Calculated properties

PBEsol run on (110)-oriented Cu2PdY3 surface (P4/mmm), film 7.3 angstroms in thickness finished: density of electronic states g(E) within roughly 0.2 eV on either side of the Fermi level = 0.824 states/eV per atom
r²SCAN+rVV10 run on (10-10)-oriented Co2RhLa6 surface (P-31m), film 12.1 angstroms in thickness finished: density of electronic states g(E) within roughly 0.2 eV on either side of the Fermi level = 1.043 states/eV per atom
PBEsol run on (010)-oriented VS surface (Pnma), film 4.7 angstroms in thickness finished: density of electronic states g(E) within roughly 0.2 eV on either side of the Fermi level = 0.481 states/eV per atom, electron spin polarization in an energy window around E_F = 4.38 %, largest local magnetic moment (spin contribution) = 1.089 μB
HSEsol run on (10-10)-oriented OsScGe surface (P-62m), film 12.0 angstroms in thickness finished: density of electronic states g(E) within roughly 0.2 eV on either side of the Fermi level = 0.277 states/eV per atom
r²SCAN run on (100)-oriented Pd2Eu5 surface (C2/c), film 8.2 angstroms in thickness finished: density of electronic states g(E) within roughly 0.2 eV on either side of the Fermi level = 1.204 states/eV per atom, electron spin polarization in an energy window around E_F = 61.80 %, largest local magnetic moment (spin contribution) = 6.671 μB
HISS run on (100)-oriented GaNi4Ta surface (C2/m), film 4.2 angstroms in thickness finished: density of electronic states g(E) within roughly 0.2 eV on either side of the Fermi level = 0.335 states/eV per atom
HSE06 run on (100)-oriented Au2Ba8P surface (C2/m), film 19.9 angstroms in thickness finished: density of electronic states g(E) within roughly 0.2 eV on either side of the Fermi level = 0.752 states/eV per atom
PBEsol run on (110)-oriented GaZnPdRh surface (F-43m), film 17.0 angstroms in thickness finished: density of electronic states g(E) within roughly 0.2 eV on either side of the Fermi level = 0.389 states/eV per atom
HSE06 run on (101)-oriented Ti2Ba3O6 surface (I4/mmm), film 11.7 angstroms in thickness finished: density of electronic states g(E) within roughly 0.2 eV on either side of the Fermi level = 0.259 states/eV per atom
r²SCAN run on (110)-oriented Ru5NbTa2Ti2 surface (P4/mmm), film 8.6 angstroms in thickness finished: density of electronic states g(E) within roughly 0.2 eV on either side of the Fermi level = 0.650 states/eV per atom
r²SCAN+D3(BJ) run on (100)-oriented Au2Sc2Mg surface (P4/mbm), film 15.3 angstroms in thickness (remark: doubtful: the cells may differ in a second way, such as a distortion that only some of them made, so their differences needn't come from the stated change) finished: density of electronic states g(E) within roughly 0.2 eV on either side of the Fermi level = 0.699 states/eV per atom
HSE06 run on Fe2Sb3 (R-3c) finished: density of electronic states g(E) within roughly 0.2 eV on either side of the Fermi level = 0.279 states/eV per atom, electron spin polarization in an energy window around E_F = 22.86 %, largest local magnetic moment (spin contribution) = 2.076 μB
r²SCAN run on (100)-oriented TaHfSi surface (P4/nmm), film 9.5 angstroms in thickness finished: density of electronic states g(E) within roughly 0.2 eV on either side of the Fermi level = 0.774 states/eV per atom
HSE06 run on (10-10)-oriented NiHf2AsP surface (P6_3/mmc), film 9.8 angstroms in thickness finished: density of electronic states g(E) within roughly 0.2 eV on either side of the Fermi level = 0.345 states/eV per atom
HSE06 run on bcc Au finished: density of electronic states g(E) within roughly 0.2 eV on either side of the Fermi level = 0.239 states/eV per atom, average v_F = 16.46 10⁵ m/s
AM05 run on (100)-oriented SnNb5 surface (Cmmm), film 6.9 angstroms in thickness finished: density of electronic states g(E) within roughly 0.2 eV on either side of the Fermi level = 1.096 states/eV per atom
optB88-vdW run on TaFe2Pt (I-4m2), (100) surface, 3.7 Å film finished: density of electronic states g(E) within roughly 0.2 eV on either side of the Fermi level = 1.317 states/eV per atom, electron spin polarization in an energy window around E_F = -31.23 %, largest local magnetic moment (spin contribution) = 2.542 μB
HSE06 run on (110)-oriented Ag2PtBa4 surface (C2/m), film 13.5 angstroms in thickness finished: density of electronic states g(E) within roughly 0.2 eV on either side of the Fermi level = 0.504 states/eV per atom
optB88-vdW run on (110)-oriented GaCuNiRh surface (F-43m), film 6.1 angstroms in thickness finished: density of electronic states g(E) within roughly 0.2 eV on either side of the Fermi level = 0.920 states/eV per atom
r²SCAN run on Pd2Cr2C (R-3m) finished: density of electronic states g(E) within roughly 0.2 eV on either side of the Fermi level = 1.067 states/eV per atom
r²SCAN+SOC run on La3IrPd2Sn3 (P-62m), (10-10) surface, 13.1 Å film finished: density of electronic states g(E) within roughly 0.2 eV on either side of the Fermi level = 0.417 states/eV per atom
PBEsol run on In3Ga2Sn2 (C2/m) (remark: doubtful) finished: density of electronic states g(E) within roughly 0.2 eV on either side of the Fermi level = 0.428 states/eV per atom
HSE06 run on (100)-oriented GaTi3C surface (P4/mbm), film 8.7 angstroms in thickness finished: density of electronic states g(E) within roughly 0.2 eV on either side of the Fermi level = 0.541 states/eV per atom
PBEsol run on Zn2Au4YMg, (11-20)-oriented film, about 9 Å thick, with silver in place of the outermost gold finished: density of electronic states g(E) within roughly 0.2 eV on either side of the Fermi level = 0.483 states/eV per atom
PBEsol run on Y2RhAl4Ge2 (I4/mmm), (001) surface, 9.8 Å film finished: density of electronic states g(E) within roughly 0.2 eV on either side of the Fermi level = 0.614 states/eV per atom
rev-vdW-DF2 run on Zr2ZnSi (Amm2), (010) surface, 9.5 Å film finished: density of electronic states g(E) within roughly 0.2 eV on either side of the Fermi level = 0.877 states/eV per atom
LDA run on Al2SrH2 (P-3m1) finished: density of electronic states g(E) within roughly 0.2 eV on either side of the Fermi level = 0.057 states/eV per atom
HSE06 run on Ru2MoNb3, (010)-oriented film, thickness ≈ 13 Å, indexed as {110} in the underlying cubic cell, Ni substituted for the outermost Ru finished: density of electronic states g(E) within roughly 0.2 eV on either side of the Fermi level = 0.611 states/eV per atom
HSE06 run on Al2Zn4Ca (I4/mmm) finished: density of electronic states g(E) within roughly 0.2 eV on either side of the Fermi level = 0.349 states/eV per atom
r²SCAN+SOC run on Y3CuAl3Si2 (P-62m), (10-10) surface, 11.9 Å film (remark: doubtful) finished: density of electronic states g(E) within roughly 0.2 eV on either side of the Fermi level = 0.455 states/eV per atom
optB88-vdW run on Sc2HfIr2 (P-3m1) finished: density of electronic states g(E) within roughly 0.2 eV on either side of the Fermi level = 0.585 states/eV per atom
PBEsol run on AlNiLaMg (Cmc2_1) finished: density of electronic states g(E) within roughly 0.2 eV on either side of the Fermi level = 0.431 states/eV per atom, Hill-averaged shear modulus G_H = 39.84 GPa, polycrystalline Young's modulus (Hill) = 100.7 GPa, Hill-averaged Poisson ratio = 0.264, speed of sound (longitudinal, polycrystalline) = 4.881 km/s, isotropic aggregate V_S = 2.763 km/s